Simulation summary

Task: estimate the HSE06 hybrid DFT result for ZnIr2Y3 in P4/mmm, tetragonal.
Answer: formation energy -0.78 eV atom⁻¹

Q: What does r2SCAN meta-GGA give for Hg5S3SeTe in R3m, rhombohedral?
A: The formation energy is -0.20 eV atom⁻¹.

Task: estimate the HSE06 hybrid DFT result for YRa2SbO6 in Fm-3m, cubic (remark: doubtful: it includes the strain energy of another functional's geometry).
Answer: formation energy -2.74 eV atom⁻¹

Q: What does DFT-LDA give for CsAsH2 in Cm, monoclinic?
A: The formation energy is -0.41 eV atom⁻¹.

Task: estimate the rVV10 result for Pt2SnS2Te2Se2 in Cm, monoclinic.
Answer: formation energy -0.38 eV atom⁻¹

Task: estimate the MACE-MPA-0 (machine-learned potential) result for SnSrLi2Te4 in I-42m, tetragonal.
Answer: formation energy -0.89 eV atom⁻¹

Task: estimate the PET-MAD-S 1.6+D3(BJ) (machine-learned potential) result for LaHTeSe in Pm, monoclinic.
Answer: formation energy -1.25 eV atom⁻¹

Q: What does mBEEF give for BeHg4S4Se in R3m, rhombohedral?
A: The formation energy is -0.27 eV atom⁻¹.

Task: estimate the DFT (PBEsol) result for Hg4ZnSe4Te in Imm2.
Answer: formation energy -0.25 eV atom⁻¹

Q: What does TM give for NiAu2AgIn in P3m1 (remark: doubtful: it includes the strain energy of another functional's geometry)?
A: The formation energy is 0.06 eV atom⁻¹.

Q: What does SevenNet-l3i5 (machine-learned potential) give for Hf3Ru2Cu in P4/mmm?
A: The formation energy is -0.58 eV atom⁻¹.

Q: What does DFT-LDA give for InGa3P2Sb2 in R3m?
A: The formation energy is -0.15 eV atom⁻¹.